DFT results

Within DFT-r2SCAN, a neutral Se monovacancy (V_Se) in InZnAsSe in Pca21, no. 29 is found to have a total magnetic moment change ΔM upon vacancy formation of 0.00 μB.

MoLa6O12 in R-3, no. 148 was studied in r²SCAN+U, where its net magnetic moment μ equals 0.00 μB per atom.

Within DFT-r2SCAN, hexagonal TiZnO3 is found to have a density of 5.20 g cm⁻³, a decomposition energy ΔE_d (compound minus competing phases) of 9 meV atom⁻¹ and an atomization energy per atom of 5.59 eV atom⁻¹. Measurements on it find a density of 5.12 g/cm³ (298 K).

The (0001) facet of PdNi8Mg2Pr in R-3m, no. 166 was studied in DFT-r2SCAN, where its surface formation energy equals 1.65 J/m2.

The (012) surface of Li5Nb6O18 in P1 was studied in DFT-r2SCAN (remark: may be polar), where its surface formation energy equals 0.81 J/m2.

A neutral O monovacancy (V_O) in double perovskite Sc2MnNiO6 (O-rich) was studied in r²SCAN+U, where its formation enthalpy equals 4.13 eV.

A neutral O monovacancy (v_O) in V2MnAg2BaO8 in P-3, no. 147 (O-rich) was studied in r²SCAN+U, where its formation enthalpy equals 4.32 eV.

Cu on the Cd site (Cu_Cd) in CdMgSe2 in P-4m2, no. 115 was studied in the study of a defect (r²SCAN+rVV10, along one configuration coordinate), where its defect emission linewidth (FWHM) at T = 300 K equals 0.25 eV and its Huang-Rhys factor of the defect equals 7.5.

Within r²SCAN+rVV10, AlCu2BSe4 in I-4, no. 82 is found to have an elastic shear modulus of 40 GPa and a Young's modulus of 104 GPa.

Within r²SCAN+rVV10, Ca2Au17 in R-3m is found to have an elongation of the equilibrium crystal shape of 1.07, a flatness of the Wulff polyhedron of 1, a Wulff area fraction of the main facet family of 16 %, a mean specific surface energy of the Wulff polyhedron of 1.15 J/m2, a 5 nm particle formation energy of -0.070 eV atom⁻¹ and a sphericity of the Wulff shape of 0.98.

Within r²SCAN+rVV10, the (001) facet of Co5TiSc4 in P4/mmm, no. 123 is found to have a surface formation energy of 2.30 J/m2.

Within RPBE, the (01-12) facet of Dy2SeS in R3m, no. 160 is found to have a non-dissociative N2 adsorption energy with the RPBE functional of -1.27 eV.

Within B3LYP, Al7Cu8BO16 in R-3m, no. 166 is found to have a density of 5.06 g cm⁻³ and a decomposition energy ΔE_d (compound minus competing phases) of 152 meV atom⁻¹.

Within r²SCAN+U, Al7Cu4BiO16 in P2/m, no. 10 is found to have a net magnetic moment μ of 0.00 μB per atom.

Within DFT-HSE06, Ca2WO5 in P21/c is found to have a net magnetic moment μ of 0.00 μB per atom.

BiAgCl4 in P2/c, no. 13 was studied in DFT-r2SCAN, where its net magnetic moment μ equals 0.00 μB per atom.

Within DFT-r2SCAN, Ta5ZrC5 in Cm, no. 8 is found to have a B_0 of 266 GPa.

Sr24Hf5SbO36 in P-3 was studied in r²SCAN0, where its ΔE_f equals -3.10 eV atom⁻¹.

Rb4BiGaI10O30 in C2, no. 5 was studied in r²SCANh, where its volume per atom equals 17.5 Å³/atom.

Within optB86b-vdW, PtY2Se in Cmcm, no. 63 is found to have a density of 8.16 g cm⁻³, a decomposition energy ΔE_d (compound minus competing phases) of 5 meV atom⁻¹ and a D(E_F) of 0.64 per eV per atom.

Within DFT-r2SCAN, Ir8As23Se in Pm, no. 6 is found to have an elastic shear modulus of 93 GPa and a Young's modulus of 229 GPa.

Zr3Ru3SiP2 in P-62m was studied in DFT-r2SCAN, where its B_0 equals 218 GPa.

The (001) facet of Ir2Zr2Ca in I4/mmm, no. 139 was studied in DFT-r2SCAN, where its surface formation energy equals 1.29 J/m2.

MoPuC2 in Pnma, no. 62 was studied in DFT-r2SCAN, where its B_0 equals 206 GPa.

Within DFT-r2SCAN, hexagonal ZnTe in P63mc, no. 186 is found to have a density of 5.60 g cm⁻³, a decomposition energy ΔE_d (compound minus competing phases) of 6 meV atom⁻¹ and an atomization energy per atom of 2.43 eV atom⁻¹. As measured, ZnTe (F-43m) has a density of 5.72 g/cm³ and a cohesive energy of 2.4 eV per atom.

Cd2Mn3O8 in C2/m was studied in DFT-r2SCAN, where its ΔE_f equals -1.85 eV atom⁻¹.

Within DFT-r2SCAN, a Cl interstitial (Cl_i) in alpha-NbO2 in I41/a, no. 88 (remark: with the framework broken) is found to have a single-atom chlorine binding energy in the host of -2.26 eV.

ZnCd4S5 in Cmc21, no. 36 was studied in derived from a search for surface states (r²SCAN), where its semi-local surface gap normalised to the bulk value, E_g,surf/E_g,bulk equals 100 %.

Within r²SCAN+rVV10, the (112) facet of CaBaTe4 in P4/nbm, no. 125 is found to have a valence band maximum below the vacuum level of 4.14 eV.

Within DFT-r2SCAN, 3C-GeC is found to have a ΔE_f of 0.37 eV atom⁻¹.

Within DFT-PBEsol, MgKSb in P4/nmm, no. 129 is found to have a calculated band gap E_g of 1.31 eV.

Within DFT-HSE06, Ba11W4O23 in P1 is found to have a calculated band gap E_g of 4.66 eV.